DFT results

rev-vdW-DF2 run on surface decomposition of CH3CCH* to CH3CC* + H* on the Si termination of NbSi2(10-12) (remark: not checked against measurements) finished: ΔE_rxn (species adsorbed separately) = -0.16 eV
RPBE//rev-vdW-DF2 run on *CH3CHCH → *CH2CHCH + *H on the Al/Ni-terminated NiAl(110) facet (remark: not checked against measurements) finished: ΔE_rxn (species adsorbed separately) = 0.50 eV
RPBE//rev-vdW-DF2 run on the reaction CH3C(O)CHC(O)CHO* + O* → CH3C(O)CHC(O)CO* + OH* on Cu(111) (remark: not checked against measurements) finished: ΔE_rxn (species adsorbed separately) = -0.42 eV
r2SCAN+rVV10 run on clean W(110), reaction SiMe3* → SiMe2* + Me* (further dissociation; following SiMe3(NMe2) → SiMe3* + NMe2*; the grafted Si is bonded to three W of the surface), 1.13 nm² surface cell (remark: not checked against measurements) finished: ΔrE = 0.03 eV, E_rxn to the product, at the best site located = -0.42 eV
RPBE//rev-vdW-DF2 run on CH3CO* -> CH2CO* + H* on IrSi(011) with Si termination, in the b < a < c setting (remark: not checked against measurements) finished: ΔE_rxn (species adsorbed separately) = 0.43 eV
RPBE//rev-vdW-DF2 run on the reaction Si2H6* → SiH3SiH2* + H* on Si-terminated CoSi2(111) precovered with 5.4 SiCl per nm², 1.12 nm² cell (remark: not checked against measurements) finished: ΔE_rxn (species adsorbed separately) = -0.21 eV
optB88-vdW//rev-vdW-DF2 run on reaction Ti(Cp)* → Ti* + (Cp)* on N/Ti-terminated TiN(100) (remark: this method puts whole depositions too far uphill) finished: ΔE_rxn (species adsorbed separately) = 1.63 eV
rev-vdW-DF2//r2SCAN+rVV10 run on OH-terminated amorphous Al2O3 (7.2 OH nm⁻²), reaction [C4H12NSi]* + Mo(cht)(CO)3 → [C4H12NSi]Mo(cht)(CO)2* + CO (Mo(cht)(CO)3 = tricarbonyl(cycloheptatriene)molybdenum) at a full inhibitor layer of bis(dimethylamino)dimethylsilane (bound by SiMe2(NMe2)2 + H* → SiC4H12N* + C2H7N; 1.8 per nm²), less one molecule per cell,, 1.11 nm² supercell (remark: not checked against measurements; one patch of a glass that a learned potential made; the slab has a lower form) finished: overall reaction energy, separated reactants to separated products = 0.75 eV
r2SCAN+rVV10//rev-vdW-DF2 run on the reaction SiBr3I* → SiBr3* + I* on Si-terminated ZrSi2(021) (axes c < a < b) (remark: not checked against measurements) finished: ΔE_rxn (species adsorbed separately) = -2.04 eV
rev-vdW-DF2 run on surface decomposition of SiHI* to SiH* + I* on the Si termination of TaSi2(10-12) (remark: not checked against measurements; the surface itself rearranges) finished: ΔE_rxn (species adsorbed separately) = -0.61 eV
r2SCAN+rVV10 run on clean Ru(0001), reaction Ru(PhEt)(Et-chd) → Ru(PhEt)* + Et-chd* (Ru(PhEt)(Et-chd) = (1-ethyl-1,4-cyclohexadiene)(ethylbenzene)ruthenium) at a full inhibitor layer of aniline (bound by aniline → C6H6N* + ½ H2; 1.9 per nm²), less one molecule per cell,, 1.57 nm² supercell (remark: not checked against measurements) finished: reaction energy from the separated reactants to the adsorbed products = -2.78 eV
r2SCAN+rVV10 run on amorphous InGaZnO4 with 6.9 OH per nm², reaction O-H* + AlMe2(OiPr) → O-AlMe(OiPr)* + CH4 (first ligand exchange), 1.16 nm² cell (remark: not checked against measurements; one patch of a glass that a learned potential made) finished: overall reaction energy ΔE (isolated reactants → isolated products) = -3.81 eV, energy of reaction with all products still adsorbed, relative to the isolated reactants = -3.98 eV, ΔE_des (gaseous product) = 0.17 eV